DFT results

FeTl2CsCl5 [I4/mcm, No. 140]; r2SCAN+U+rVV10; net magnetization: 0.00 μ_B/atom
MnMgLi2F6 [R3, No. 146]; r2SCAN+U; net magnetization: 0.50 μ_B/atom
Ni2CaRb3F9 [P-3m1, No. 164]; r2SCAN+U; net magnetization: 0.00 μ_B/atom
BiSnSr4O [Cmcm, No. 63]; r2SCAN+rVV10; net magnetization: 0.00 μ_B/atom
KTlPuCl6 [P-31c]; r2SCAN+rVV10; net magnetization: 0.44 μ_B/atom
GdNaP4O12 [P2_1/c, No. 14]; DFT-r2SCAN; net magnetization: 0.39 μ_B/atom
CrMoWV [F-43m, No. 216]; DFT-r2SCAN; net magnetization: 0.11 μ_B/atom
Ga4Pt3MnY2 [P-4m2, No. 115]; DFT-r2SCAN; net magnetization: 0.00 μ_B/atom
GaRh6Ni2 [C2/c, No. 15]; DFT-r2SCAN; net magnetization: 0.47 μ_B/atom
Fe2Pd6Cu [Fmmm]; DFT-r2SCAN; net magnetization: 0.96 μ_B/atom
Rb2U2ZrS6 [C2/m]; r2SCAN+rVV10; net magnetization: 0.55 μ_B/atom
Ni5Mn2Ge [Pbam, No. 55]; DFT-r2SCAN; net magnetization: 1.28 μ_B/atom
Sr8Sn2Ge [C2/m]; DFT-r2SCAN; net magnetization: 0.35 μ_B/atom
NpSc2FeO8 [Cmmm, No. 65]; r2SCAN+U; net magnetization: 0.00 μ_B/atom
UBi3Tl3Te8 [R-3m, No. 166]; r2SCAN+rVV10; net magnetization: 0.00 μ_B/atom
Hf3CrS8 [R-3m, No. 166]; r2SCAN+rVV10; net magnetization: 0.00 μ_B/atom
Bi2RuSc3Y3 [P-62m, No. 189]; r2SCAN+rVV10; net magnetization: 0.06 μ_B/atom
PuRbCs2Cl6 [P2_1/c, No. 14]; r2SCAN+U; net magnetization: 0.50 μ_B/atom
Pt6CoHf [P4/mmm, No. 123]; DFT-r2SCAN; net magnetization: 0.40 μ_B/atom
MgCuBaF7 [P2_1/c, No. 14]; DFT-r2SCAN; net magnetization: 0.00 μ_B/atom
InRh6Mn5 [Immm, No. 71]; DFT-r2SCAN; net magnetization: 0.00 μ_B/atom
V3RuS6 [P-1, No. 2]; DFT-r2SCAN; net magnetization: 0.10 μ_B/atom
Zn6AgTi [P4/mmm, No. 123]; DFT-r2SCAN; net magnetization: 0.03 μ_B/atom
C16H8Cl2N6NiO4 [P-1]; r2SCAN+rVV10; net magnetization: 0.05 μ_B/atom